Computed values

r²SCAN+rVV10 predicts that SiMeCl3 adsorbed on bare Si(100), with buckled dimers (p(2×2)) (coverage 0.85 per nm², intact) (remark: at best metastable, as a reacted form is lower in r2SCAN+rVV10) has a minimum nonbonded Cl(ads)···Si(surf) distance of 3.02 Å, a largest adsorption-induced change in Si-Cl bond length of 0.027 Å, a largest adsorption-induced change in Si-C bond length of -0.006 Å and a largest adsorption-induced change in C-H bond length of 0.001 Å. r²SCAN+rVV10 predicts that SiMe2Cl2 adsorbed on α-quartz SiO2(0001) with 9.7 geminal silanols per nm² (coverage 0.70 per nm², intact) has a minimum nonbonded Cl(ads)···Si(surf) distance of 3.74 Å and a largest adsorption-induced change in Si-Cl bond length of 0.011 Å.